With DFT-HSE06, we obtain for As1 Ba1 Cu1 O1 Sr1 (Pm) (Pm-type order, 64% pairs of dissimilar atoms) (remark: doubtful: a label or description may not fit the structure that was computed) an E − E(Pm order, 57% unlike pairs) of 5.141 meV per atom.